DFT results

We ran r2SCAN ΔSCF on an In atom (neighbours O at 2.04, 2.16, 2.16 and 2.24 Å; H at 1.82 Å; nearest metal In at 3.04 Å; 1.66 Å from the defect) at an O vacancy holding one H (charge +1; as H on metal; the missing O was bonded to 2 In and 1 Zn; nearest metals In at 1.7 Å, In at 2.4 Å, Ga at 3.1 Å, Zn at 3.3 Å and In at 3.6 Å) in low-density a-InGaZnO₄ model with ρ = 4.75 g·cm⁻³ (remark: not checked against measurements; a learned potential made the glass; without the cell's charged background, about 0.2 eV higher per unit of positive charge) and found that its In 3d BE shift vs. mean In BE of the defect-free film is 0.16 eV.